DFT results

Calculations on RuO$_{4}$(a) → RuO$_{3}$(a) + O(a) on the Ru(0001) facet with harmonic transition-state theory on optB88-vdW//rev-vdW-DF2 (remark: the same calculation in rev-vdW-DF2 missed its lab check on barriers; it probably has a faster way to split; the saddle is mainly another motion than the bond's breaking; further bonds break past the saddle) yield a log10 k$_{fwd}$ (s⁻¹) at 200 °C of 10.1, a log10 k$_{fwd}$ (s⁻¹) at 300 °C of 10.4, a log10 k$_{fwd}$ (s⁻¹) at 400 °C of 10.6, a base-10 logarithm of the per-site reverse rate constant in s⁻¹ at 300 °C and unit coverages of 1.1 and a log10 of the probability of reaction per surface impingement from the gas at 300 °C of 0.0.